Computed values

crystal & space group & system & theory & remark & result \\
\hline
Mg3Li2Au & P-3m1 & (10-10) surface, 16.1 Å film & DFT-PBE & - & near-Fermi-level density of states (DOS, window half-width ≈ 0.2 eV) 0.382 states/eV per atom \\
NbMoS$_4$ & No. 8 & - & PBE+D3(BJ) & - & near-Fermi-level density of states (DOS, window half-width ≈ 0.2 eV) 0.489 states/eV per atom \\
SnMoS$_4$ & No. 59 & two-dimensional crystal, thickness 1 layer & PBE+D3(BJ) & - & near-Fermi-level density of states (DOS, window half-width ≈ 0.2 eV) 0.355 states/eV per atom \\
TlIn & Imma & - & DFT-PBE & - & near-Fermi-level density of states (DOS, window half-width ≈ 0.2 eV) 0.562 states/eV per atom \\
TiVO$_4$ & No. 113 & (100) slab, 4.6 Å thick & PW91 & - & near-Fermi-level density of states (DOS, window half-width ≈ 0.2 eV) 0.334 states/eV per atom; spin polarisation in the vicinity of the Fermi level 99.13 %; maximum local spin moment 0.879 μB \\
Ca$_2$N & No. 166 & (11$\bar{2}$0) slab, 9.0 Å thick & PBE+D3(BJ) & - & near-Fermi-level density of states (DOS, window half-width ≈ 0.2 eV) 0.362 states/eV per atom \\
VTeSe & P3m1 & sheet, 1 layer & DFT (LDA) & doubtful & near-Fermi-level density of states (DOS, window half-width ≈ 0.2 eV) 0.704 states/eV per atom; spin polarisation in the vicinity of the Fermi level -4.73 % \\
VMoN$_2$ & No. 194 & - & DFT-r2SCAN & - & near-Fermi-level density of states (DOS, window half-width ≈ 0.2 eV) 0.436 states/eV per atom \\
face-centered cubic Pt & - & (001) slab, 3.9 Å thick & revPBE & - & near-Fermi-level density of states (DOS, window half-width ≈ 0.2 eV) 1.870 states/eV per atom \\
NbW2Si6 & C2/m & (110) surface, 8.6 Å film & DFT-PBEsol & - & near-Fermi-level density of states (DOS, window half-width ≈ 0.2 eV) 0.440 states/eV per atom \\
Mn$_2$B & No. 140 & (101) slab, 8.0 Å thick & BLYP & doubtful & near-Fermi-level density of states (DOS, window half-width ≈ 0.2 eV) 1.269 states/eV per atom \\
TaSi$_2$ & - & slab model of the (001) surface, slab thickness of about 9 Å & LDA (VWN) & - & near-Fermi-level density of states (DOS, window half-width ≈ 0.2 eV) 0.803 states/eV per atom \\
MgAg$_3$ & No. 139 & (100) slab, 6.1 Å thick & PW91 & - & near-Fermi-level density of states (DOS, window half-width ≈ 0.2 eV) 0.322 states/eV per atom \\
TaMn & No. 65 & (100) slab, 11.1 Å thick & PW91 & doubtful & near-Fermi-level density of states (DOS, window half-width ≈ 0.2 eV) 0.770 states/eV per atom; spin polarisation in the vicinity of the Fermi level -2.03 %; maximum local spin moment 3.922 μB \\
CrB-type VB & Cmcm & - & DFT-PBEsol & - & near-Fermi-level density of states (DOS, window half-width ≈ 0.2 eV) 0.310 states/eV per atom; mean magnitude of the group velocity on the Fermi surface 3.850 10⁵ m/s \\
WGeSi & - & (010) film, about 8 Å thick ({001} on the underlying tetragonal axes), with C for the outermost Ge & DFT-PBE & - & near-Fermi-level density of states (DOS, window half-width ≈ 0.2 eV) 0.681 states/eV per atom \\
dhcp Al & - & (0001) slab, 11.6 Å thick & rSCAN & - & near-Fermi-level density of states (DOS, window half-width ≈ 0.2 eV) 0.460 states/eV per atom \\
MoSiC$_2$ & No. 160 & (11$\bar{2}$0) slab, 9.3 Å thick & DFT-PBEsol & - & near-Fermi-level density of states (DOS, window half-width ≈ 0.2 eV) 0.463 states/eV per atom \\
Zr3Al & Pm-3m & (111) surface, 10.1 Å film & DFT-PBEsol & - & near-Fermi-level density of states (DOS, window half-width ≈ 0.2 eV) 1.492 states/eV per atom \\
4Hb-TaSe2 & P63/mmc & sheet, 2 layers & PBE+D3(BJ) & - & near-Fermi-level density of states (DOS, window half-width ≈ 0.2 eV) 0.674 states/eV per atom \\
FeTi2S2Se2 & C2/m & (001) surface, 10.5 Å film & DFT-PBEsol & doubtful & near-Fermi-level density of states (DOS, window half-width ≈ 0.2 eV) 0.525 states/eV per atom \\
FeS & No. 62 & (001) slab, 8.4 Å thick & WC & doubtful & near-Fermi-level density of states (DOS, window half-width ≈ 0.2 eV) 1.013 states/eV per atom \\
MoTe$_2$ & No. 11 & two-dimensional crystal, thickness 1 layer & LDA (VWN) & - & near-Fermi-level density of states (DOS, window half-width ≈ 0.2 eV) 0.267 states/eV per atom \\
rutile-type MoO$_2$ & - & (001) slab, 4.0 Å thick & DFT-r2SCAN & - & near-Fermi-level density of states (DOS, window half-width ≈ 0.2 eV) 0.260 states/eV per atom \\